DFT results

compound  case  method  remark  ¹¹⁵In NQCC (C_Q) [MHz]
amorphous InGaZnO4 quenched at 3 K/ps  In atom (bonded to 5 O at 2.02 to 2.26 Å) (the lower in coupling of 2 such), quenched, defect-free, sample ID 5  LAK on r2SCAN geometries  such values missed their lab check, which had only other elements; a learned potential made the glass; the sign means little, as η is near 1  -71